DFT results

Crystal; Case; Theory; Remark; Result
amorphous SiOCN containing 11 atomic percent hydrogen (modeled as Si40O40N18C10H14); reaction Si-N + H2O → Si-OH + H-N of one molecule with one Si-N bond, one representative scissile bond of 1.72 Å making angles of 122° and 127° at N, first shells: 2 O and 2 N around the attacked Si, 3 Si around the leaving N; r2SCAN+rVV10; the glass is a bond-switching model; zero-point correction to the energy of the molecule beside the bond before it reacts (relative to the free gas and the empty glass) 0.10 eV
silanol-terminated alpha-quartz SiO2(0001) (9.7 OH nm⁻², all geminal); ordered monolayer of the silanetriol C11H26O3Si (O-H* + R-Si(OH)3 → O-Si(OH)2R* + H2O, R = undecyl); r2SCAN+rVV10 on rev-vdW-DF2 geometries; "this kind of calculation missed its lab check; the silanes aren't cross-linked; at one density or more, includes a rearrangement of the surface"; packing density with the lowest energy per molecule (out of 3.25 and 4.87) 4.87 molecules/nm²
fifth transition state in the aqueous cleavage of the Si-N bond of Si(NH2)3-NHSi(NH2)3 (a cluster model of silicon nitride) by acid hydrolysis with H3O⁺; "3 further explicit waters, etchant at 1 mol/L, associative path; at this point: H transfer"; ωB97M-V/SMD//B3LYP-D4; -; "Si-N Wiberg bond order (bond to the leaving group) 0.53; intrinsic atomic orbital charge on the central Si 1.74 e; intrinsic atomic orbital charge on the leaving N -0.96 e"
amorphous InGaZnO4 of low density (5.24 g/cm³); O atom (bonded to 3 In and 1 Zn at 1.93 to 2.45 Å), defect-free, quenched sample 1; LAK on r2SCAN geometries; "such values missed their lab check; a learned potential made the glass"; quadrupole coupling C_Q of ¹⁷O 3.50 MHz
freestanding (001)-oriented tetragonal HfO2 (P42/nmc) thin film with a thickness of 6 cation layers; indexing cell 3.6 Å × 3.6 Å × 5.2 Å, NH3 uptake of 1 per 25 Å² per side; r2SCAN on r2SCAN+rVV10 geometries; "not checked against measurements; the film left that phase as it relaxed, and what it became depends on the search; sensitive to the arrangement of H"; magnitude of the difference between its faces' vacuum levels 0.01 eV
bare Mo(110); "C atom (bonded to H, 2 C and Co; one of 5 alike) of intact adsorbed CoCp(CO)2, coverage 0.89 per nm²"; RPBE ΔSCF on r2SCAN+rVV10 geometries; its lab check passed, but had no case like this; core-level C 1s binding energy (from the Fermi level, calibrated to one measured line) 284.55 eV
amorphous Al2O3 with 7.2 OH/nm²; reaction benzotriazole → C6H4N3* + H* (by N-H scission), 1.11 nm² periodic slab model; optB88-vdW//r2SCAN+rVV10; "r2SCAN+rVV10 missed its lab check on barriers; a higher saddle may lie on the way; includes a surface proton's move; one patch of a glass that a learned potential made; other bonds change too; the slab has a lower form"; activation barrier (from the adsorbed state) 0.59 eV
*Al(CH3CH(CH2)CH3)2Cl → *Al(CH3CH(CH2)CH3)2 + *Cl on RhAl(110) (Al/Rh termination); -; harmonic transition-state theory on optB88-vdW//rev-vdW-DF2; "the same calculation in rev-vdW-DF2 missed its lab check on barriers; an adsorbate has partly split"; "log10 of the forward rate constant in s⁻¹ (200 °C) 10.1; log10 of the forward rate constant in s⁻¹ (300 °C) 10.6; log10 of the forward rate constant in s⁻¹ (400 °C) 11.0"
amorphous GaZnO_x (Ga/Zn = 1/1); "Ga atom (neighbours O at 1.85, 1.85, 1.86 and 1.88 Å; nearest metal Zn at 3.01 Å; 3.12 Å from the defect) at interstitial H (charge 0; as H on metal; nearest metals Zn at 1.7 Å, Zn at 1.9 Å, Ga at 3.1 Å, Zn at 3.4 Å and Ga at 3.6 Å)"; LAK on r2SCAN geometries; "a learned potential made the glass; the structure isn't a minimum in HSE06; this form is never the stable one in HSE06"; "net s spin on the atom (in its PAW sphere) -0.003 electrons; net p spin on the atom (in its PAW sphere) -0.004 electrons; net d spin on the atom (in its PAW sphere) 0.001 electrons"
face-centered cubic cobalt; Li_Co defect; PBEsol; the same calculation in RPBE missed its lab check; "relaxation volume 0.2 Å³; slope of the formation energy with tensile biaxial strain in the (111) plane -5 meV/%; slope of the formation energy with tensile strain under uniaxial stress along [100] -1 meV/%"
gas-phase proton-transfer reaction SiH2I2 + HCOOH → SiHI2OCHO + H2; -; transition-state theory with Eckart tunneling on ωB97M-V//ωB97X-D3(BJ); this method missed its lab check on rates; "log10 of the rate constant in cm³ molecule⁻¹ s⁻¹ (100 °C, high-pressure limit) -27.7; log10 of the rate constant in cm³ molecule⁻¹ s⁻¹ (200 °C, high-pressure limit) -25.1; log10 of the rate constant in cm³ molecule⁻¹ s⁻¹ (300 °C, high-pressure limit) -23.3; log10 of the rate constant in cm³ molecule⁻¹ s⁻¹ (400 °C, high-pressure limit) -22.1"
α-gallium nitride; V_Ga–Mg_Ga complex, charge -1, spin 3/2, about C1 symmetry, nucleus: Ga with 4 N at 1.93 to 1.95 Å, 5.15 Å from the atom with the most spin; PBEsol on HSE06 geometries; the isotropic part lacks core polarization; "isotropic ⁶⁹Ga hyperfine coupling a -27.7 MHz; axial ⁶⁹Ga hyperfine coupling b (A∥ = a + 2b) 1.07 MHz"
Ir(111), with a quarter layer of O in fcc hollows (2×2); "surface Ir atom (bonded to 9 Ir, and to C of the adsorbate; 1.0 Å below the adsorbate-free surface's top heavy atom) beside intact adsorbed Mo(CO)6, coverage 0.98 per nm²"; RPBE ΔSCF on r2SCAN+rVV10 geometries; "its lab check passed, but had no case like this; partly dissociated, with a bond stretched by over 18%; at best metastable, as a reacted form is lower; a bond of the surface opens"; "core-level Ir 4f7/2 binding energy (from the Fermi level, calibrated to one measured line) 61.14 eV; core-level Ir 4f7/2 binding-energy shift (relative to the substrate's own line) 0.33 eV"
OH- and NH-terminated β-Si3N4(0001) (6.0 OH/nm², 6.0 NH/nm²); tricarbonyl(1,3-cyclohexadiene)ruthenium adsorbed, 1.50 nm² periodic slab model; r2SCAN+rVV10; "not checked against measurements; the slab has a lower form"; molecular adsorption energy (negative if bound) -0.69 eV
RuAl (CsCl prototype), Σ5 (210)[001] symmetric tilt GB, Cl on Ru site; A = 1.19 nm² per solute; r2SCAN; "not checked against measurements; the host has moments that may be an artifact"; "Rice-Wang change in the work of separation per solute atom (negative if embrittling) (solute left where the cleavage finds it) -2.49 eV; change in the work of separation per area (solute left where the cleavage finds it) -0.33 J/m²; free-surface segregation energy from a substitutional site in bulk RuAl (negative if bound) (solute left where the cleavage finds it) -3.87 eV"
a-In-Ga-Zn-O (In:Ga:Zn = 5:1:6) containing an H_i defect; Fermi energy at E_C, chemical potential set by ½H2; HISS; "a learned potential made the glass; not checked against measurements"; "standard deviation over sites of the formation energy (charge +1) 0.23 eV; standard deviation over sites of the formation energy (charge -1, counting only the hydride at -1) 0.32 eV"
Al-doped, O-deficient tetragonal HfO2 (P42/nmc) with Al on 6.25% of cation sites and compensating vacancies on 1.56% of O sites; polar-phase (111) in-plane lattice, ε_∥ = +2%, this phase in its lowest-energy epitaxial orientation, single quasirandom Hf30Al2O63 supercell; r2SCAN+rVV10; the tetragonal cell is distorted, and is tetragonal only on average; "effective coordination number of Al 4.4; mean bond length of Al 1.833 Å; effective coordination number of Hf 6.3; mean bond length of Hf 2.126 Å; effective coordination number of O 3.1; mean bond length of O 2.103 Å"
monoclinic P21/c ZrO2 with 6.25% cation-site Nd doping and 1.56% of O sites vacant for charge compensation; cell and ions relaxed to zero stress, single Zr30Nd2O63 SQS cell; HSE06; -; "mean static permittivity (at fixed strain) 19.8; lowest principal static permittivity (at fixed strain) 16.8; middle principal static permittivity (at fixed strain) 20.5; highest principal static permittivity (at fixed strain) 21.9"
gaseous ScCl3(OH2); name: aquatrichloroscandium; ωB97X-D3(BJ); -; "Hirshfeld charge on the Sc atom 0.52 e; least positive Hirshfeld charge on one Cl atom -0.27 e; most positive Hirshfeld charge on one Cl atom -0.26 e; Hirshfeld charge on the aqua ligand 0.28 e"
clean (100) surface of TiN; "reaction [C2H5O]* + MoO2Cl2 → Cl* + [C2H5O]MoO2Cl at a full inhibitor layer of ethanol (bound by EtOH → C2H5O* + ½ H2; 6.7 per nm²), less one molecule per cell,, 1.78 nm² periodic slab model"; optB88-vdW//r2SCAN+rVV10; "not checked against measurements; its electronic state is in doubt"; reaction energy (from the separated reactants to the separated products) 0.20 eV
SiCl2I* dissociation to SiClI* and Cl* on Mo/Si-terminated t-MoSi2(110); -; harmonic transition-state theory on RPBE//rev-vdW-DF2; -; "log10 of the forward rate constant in s⁻¹ (200 °C) 11.8; log10 of the forward rate constant in s⁻¹ (300 °C) 11.9; log10 of the forward rate constant in s⁻¹ (400 °C) 12.0; log10 of the backward rate constant in s⁻¹ (300 °C, per site at unit coverages) 11.2"
decomposition of surface-bound Si2H6 to surface-bound SiH3SiH2 and H on Ru(0001) with 5.9 coadsorbed O atoms per nm²; periodic surface cell of 1.02 square nanometres; harmonic transition-state theory on RPBE//rev-vdW-DF2; an adsorbate has partly split; log10 of the backward rate constant in s⁻¹ (300 °C, per site at unit coverages) 12.7
reaction SO3(g) + e⁻ → SO2⁺(g) + O⁻(g) + e⁻; -; CCSD(T)//ωB97X-D3(BJ); not checked against measurements; thermochemical threshold energy at 0 K 14.34 eV
chlorine atom replacing oxygen in a free-standing SnO monolayer; -; HSE06; "the same atoms are lower as another defect; such sites, shapes and spins missed their lab check"; "net spin moment (charge -2) 1 μB; distance from the Cl atom to its nearest neighbour, Sn (charge -2) 2.62 Å; Bader charge of the Cl atom (charge -2) -0.71 e"